Simulation summary

At the r2SCAN meta-GGA level, V$_\text{Ni}^{×}$ in TiNi$_{4}$Au in #216 (24 atoms per supercell, pure elements as reference) shows a formation energy E$_{f}$ of 1.3 eV.
According to SevenNet-0 (machine-learned potential), V$_\text{Ta}^{×}$ in TaMo$_{2}$ in #139 (Ta-rich case, periodic cell with 27 atoms) has a formation energy E$_{f}$ of 3.0 eV.
At the DFT (PBEsol) level, C$_\text{i}^{×}$ in Ti$_{10}$PdSb$_{5}$ in #5 (32 atoms per supercell, pure elements as reference) shows a formation energy E$_{f}$ of 1.1 eV.
According to BEEF-vdW, a neutral Sc vacancy in YScCu in P31m (27-atom cell, from the pure elements) (remark: doubtful: it includes the strain energy of another functional's geometry) has a formation energy E$_{f}$ of 1.4 eV.
According to DFT-LDA, V$_\text{Al}^{×}$ (site 1 of 3) in GaAl$_{3}$B$_{2}$P$_{6}$ in #5 (36 atoms per supercell, pure elements as reference) (remark: doubtful: it includes the strain energy of another functional's geometry) has a formation energy E$_{f}$ of 3.5 eV.
According to r2SCAN meta-GGA, V$_\text{O}^{×}$ (site 2 of 3) in Ta$_{2}$O$_{5}$ in #63 (O-rich case, periodic cell with 42 atoms) has a formation energy E$_{f}$ of 5.9 eV.
At the DFT (PBEsol) level, a neutral Au-on-Y antisite in YAu6Al in C2/m (32-atom cell, from the pure elements) shows a formation energy E$_{f}$ of 3.0 eV.
At the rev-vdW-DF2 level, V$_\text{N}^{×}$ (next to 4 Nb and 2 Ta) in TaNb$_{3}$N$_{4}$ in #38 (24 atoms per supercell, pure elements as reference) (remark: doubtful: it includes the strain energy of another functional's geometry) shows a formation energy E$_{f}$ of 4.9 eV.
According to r2SCAN+SOC, V$_\text{Mo}^{×}$ in Ta$_{3}$Mo$_{2}$ in #139 (Mo-rich case, periodic cell with 25 atoms) has a formation energy E$_{f}$ of 3.3 eV.
According to DFT (PBEsol), Li$_\text{Ti}^{×}$ in LiTiNO in #59 (32 atoms per supercell, pure elements as reference) has a formation energy E$_{f}$ of 7.4 eV.
At the HSE06 hybrid DFT level, a neutral Cu vacancy (5-fold site) in Ba2MgCu3As4 in P-4m2 (30-atom cell, from the pure elements) (remark: doubtful: it includes the strain energy of another functional's geometry) shows a formation energy E$_{f}$ of 0.9 eV.
At the SevenNet-l3i5 (machine-learned potential) level, H$_\text{i}^{×}$ in Ga$_{6}$Al$_{2}$NP$_{7}$ in #6 (32 atoms per supercell, pure elements as reference) shows a formation energy E$_{f}$ of -0.6 eV.
According to r2SCAN meta-GGA, Mg$_\text{Ni}^{×}$ (site 4 of 4) in MgZr$_{3}$Ni$_{8}$ in #8 (36 atoms per supercell, pure elements as reference) has a formation energy E$_{f}$ of 1.3 eV.
At the PET-OMAD-S (machine-learned potential) level, a neutral Sc-on-Zn antisite in Sc4PtZn2Ga in R-3m (32-atom cell, from the pure elements) shows a formation energy E$_{f}$ of 1.1 eV.
At the DFT (PBEsol) level, V$_\text{Ba}^{×}$ (site 1 of 2) in LiBa$_{3}$Ru$_{2}$O$_{9}$ in #164 (30 atoms per supercell, pure elements as reference) shows a formation energy E$_{f}$ of 7.3 eV.
According to PET-OMat-S (machine-learned potential), Ga$_\text{i}^{×}$ in HfCo$_{2}$Ga in #194 (32 atoms per supercell, pure elements as reference) has a formation energy E$_{f}$ of -0.4 eV.
According to TM, Y$_\text{Sc}^{×}$ (site 2 of 2) in Y$_{2}$Sc$_{4}$InN$_{7}$ in #12 (42 atoms per supercell, pure elements as reference) (remark: doubtful: it includes the strain energy of another functional's geometry) has a formation energy E$_{f}$ of 0.5 eV.
At the vdW-DF3-opt1 level, V$_\text{P}^{×}$ (next to 3 Ru and 6 Y) in YRuP in #189 (27 atoms per supercell, pure elements as reference) (remark: doubtful: it includes the strain energy of another functional's geometry) shows a formation energy E$_{f}$ of 4.5 eV.
According to SevenNet-0 (machine-learned potential), V$_\text{Li}^{×}$ in Cs$_{2}$LiYI$_{6}$ in #225 (40 atoms per supercell, pure elements as reference) has a formation energy E$_{f}$ of 1.4 eV.
At the HSE06 hybrid DFT level, Cu$_\text{i}^{×}$ in Pb$_{4}$Sn$_{2}$Se$_{3}$Te$_{3}$ in #1 (24 atoms per supercell, pure elements as reference) (remark: doubtful: it includes the strain energy of another functional's geometry) shows a formation energy E$_{f}$ of 1.0 eV.
According to r2SCAN+SOC, V$_\text{Ba}^{×}$ in Ba$_{6}$Ga$_{5}$O in #167 (24 atoms per supercell, pure elements as reference) (remark: doubtful: it includes the strain energy of another functional's geometry) has a formation energy E$_{f}$ of 1.2 eV.
According to MACE-MPA-0 (machine-learned potential), V$_\text{Pd}^{×}$ in Mg$_{3}$YPd$_{4}$ in #123 (32 atoms per supercell, pure elements as reference) has a formation energy E$_{f}$ of 1.6 eV.
According to optB88-vdW, V$_\text{Mo}^{×}$ in Mo$_{6}$PtGa in #200 (32 atoms per supercell, pure elements as reference) (remark: doubtful: it includes the strain energy of another functional's geometry) has a formation energy E$_{f}$ of 2.4 eV.
According to DFT-LDA, V$_\text{Cs}^{×}$ in Cs$_{2}$Te$_{3}$ in #71 (Cs-rich case, periodic cell with 35 atoms) (remark: doubtful: it includes the strain energy of another functional's geometry) has a formation energy E$_{f}$ of 2.8 eV.